vacuum-separated ZrO₂ (1̄01) slab containing 8 cation layers and constructed from the monoclinic structure (space group P21/c), double-sided H₂O adsorption, 3 per side per 35 Å² cell by PBEsol on r²SCAN+rVV10 geometries (remark: not checked against measurements) -> excess energy over the bulk monoclinic (P21/c) polymorph and free H₂O molecules at 0 K -100.6 meV per cation
a free-standing (010) film of 6 cation layers cut from antipolar orthorhombic (Pbca) HfO2, indexed on a 10.0 × 5.2 × 5.0 Å cell, with 2 H2O taken up on each face per 50 Å² cell by PBEsol on r²SCAN+rVV10 geometries (remark: not checked against measurements) -> excess energy over the bulk monoclinic (P21/c) polymorph and free H₂O molecules at 0 K 149.7 meV per cation, parent-crystal ΔE vs. bulk monoclinic (P21/c) 42.3 meV per cation